{"compound": "RaPdCl6", "space_group": "R-3m, no. 166", "method": "DFT (LDA)", "calculated lowest direct bandgap [eV]": 0.636}
{"compound": "CsLi3Ta4S12", "space_group": "Im-3", "method": "TPSSh", "calculated lowest direct bandgap [eV]": 0.592, "median optical transition energy E_med [eV]": 1.659}
{"compound": "GeHfO3", "space_group": "Pm-3m, no. 221", "system": "at 6 GPa", "method": "DFT (r2SCAN)", "calculated lowest direct bandgap [eV]": 2.151}
{"compound": "In2Si2O7", "space_group": "P21/m", "system": "on the lattice of Y2Si2O7", "method": "DFT (r2SCAN)", "calculated lowest direct bandgap [eV]": 2.795}
{"compound": "Ba2CdWO6", "space_group": "Fm-3m, no. 225", "system": "on the lattice of Ba2ZnWO6", "method": "DFT (r2SCAN)", "calculated lowest direct bandgap [eV]": 3.678}
{"compound": "SrZrF6", "space_group": "Fm-3m, no. 225", "method": "hybrid DFT (HSE06)", "calculated lowest direct bandgap [eV]": 9.323}
{"compound": "MgHg2Be2Te5", "space_group": "R3m, no. 160", "system": "at 3 GPa", "method": "hybrid DFT (HSE06)", "calculated lowest direct bandgap [eV]": 1.496}
{"compound": "Mg2SnCdS4", "space_group": "C2/m, no. 12", "method": "hybrid DFT (HSE06)", "calculated lowest direct bandgap [eV]": 2.649}
{"compound": "C34H30N4S2", "space_group": "P-1, no. 2", "system": "at 4 GPa", "method": "revM06", "remark": "doubtful", "calculated lowest direct bandgap [eV]": 2.092}
{"compound": "CO", "space_group": "Pnma", "method": "mBJ", "calculated lowest direct bandgap [eV]": 8.392}
{"compound": "In4B3P7", "space_group": "Imm2, no. 44", "system": "at 3 GPa", "method": "hybrid DFT (HSE06)", "calculated lowest direct bandgap [eV]": 1.109}
{"compound": "K2LiScBr6", "space_group": "I4/m, no. 87", "system": "+0.75% biaxial strain in the (001) plane", "method": "hybrid DFT (HSE06)", "calculated lowest direct bandgap [eV]": 4.548, "total energy per atom referenced to zero strain [meV atom⁻¹]": 0.237, "mean biaxial stress (tension positive) [GPa]": 0.179}
{"compound": "Rb2LaReN4", "space_group": "I-4, no. 82", "system": "at 1 GPa", "method": "DFT (r2SCAN)", "calculated lowest direct bandgap [eV]": 2.265}
{"compound": "ZrMoWO8", "space_group": "Cm", "system": "at 3 GPa", "method": "evGW@r²SCAN", "calculated lowest direct bandgap [eV]": 5.625}
{"compound": "SnSe2", "space_group": "R-3m, no. 166", "system": "+3% uniaxial strain along [11-20], other dimensions held", "method": "DFT (LDA)", "calculated lowest direct bandgap [eV]": 0.532, "experiment": "unstrained SnSe2 (CdI2 type, P-3m1): smallest direct gap = 1.62 eV (single crystal, 300 K, forbidden direct transitions, optical absorption edge)"}
{"compound": "C20H16Br2", "space_group": "P-1, no. 2", "system": "+1.5% biaxial strain in the (001) plane", "method": "PBEsol+D3(BJ)", "calculated lowest direct bandgap [eV]": 3.386}
{"compound": "InGa4AlP6", "space_group": "Pmm2", "system": "+3% uniaxial strain along [001]", "method": "rSCAN", "calculated lowest direct bandgap [eV]": 1.915}
{"compound": "InAl4P2As3", "space_group": "I-4m2, no. 119", "method": "r²SCAN+SOC", "calculated lowest direct bandgap [eV]": 1.579}
{"compound": "ScTlS2O8", "space_group": "P-3m1, no. 164", "method": "DFT (r2SCAN)", "calculated lowest direct bandgap [eV]": 4.793}
{"compound": "C4Cl3CoO4Pb", "space_group": "R3", "system": "on the lattice of C4Cl3CoO4Ge", "method": "mBJ", "calculated lowest direct bandgap [eV]": 2.608}
{"compound": "C20H8N2S4", "space_group": "P21/c, no. 14", "system": "at 0.5 GPa", "method": "DD-RSH-CAM", "calculated lowest direct bandgap [eV]": 3.529}
{"compound": "Bi4SSe3Te2", "space_group": "R3m", "method": "r²SCAN+rVV10", "calculated lowest direct bandgap [eV]": 0.863}
{"compound": "WMo2S6", "system": "2D form, +1.5% biaxial strain in its plane", "method": "HISS", "calculated lowest direct bandgap [eV]": 1.857}
{"compound": "C3H6MoN2O6", "space_group": "P21/m, no. 11", "method": "AK13", "calculated lowest direct bandgap [eV]": 2.836}